AgYZn4 in P6/mmm; PBEsol; c33 117.0 GPa; c44 30.73 GPa; ħω_p (directional average) 5.497 eV; in-plane Drude plasma frequency 5.601 eV; ωp ∥ c 5.285 eV; direction-averaged ρλ 11.76 10⁻¹⁶ Ω m²
CsRbGeCl4 in I4mm, ε_[110] = -1%, uniaxial; HSE06; theoretical Eg^dir 2.281 eV; E_strain 0.229 meV/atom; axial stress under uniaxial loading (tensile positive) -0.221 GPa